DFT results

r²SCAN gives a neutral Al vacancy (site 1 of 2) in orthorhombic indium aluminum nitride (InAl2N3) [Cmc2_1] (simulation box of 24 atoms) a net magnetic moment of the simulation cell (spin only) of 3 μ_B and a highest spin magnetic moment among all atomic sites of 0.536 μ_B. PBE gives Zn at the Al position (site 1 of 2) in monoclinic yttrium scandium aluminum nitride (YScAl2N4) [P2/m] (1-in-8 replacement) (remark: doubtful) a net magnetic moment of the simulation cell (spin only) of 0.000 μ_B and a highest spin magnetic moment among all atomic sites of 0.000 μ_B. r2SCAN+D4 predicts that a neutral Lu vacancy (6-fold site) in GaLuO3 [Cm] (30-atom cell) has a net magnetic moment of the simulation cell (spin only) of 3 μ_B and a highest spin magnetic moment among all atomic sites of 0.502 μ_B. PBEsol predicts that a neutral Al vacancy (site 2 of 3) in orthorhombic ordered Ga0.25Al0.75N [Pmn2_1] (simulation box of 32 atoms) has a net magnetic moment of the simulation cell (spin only) of 0.998 μ_B and a highest spin magnetic moment among all atomic sites of 0.318 μ_B.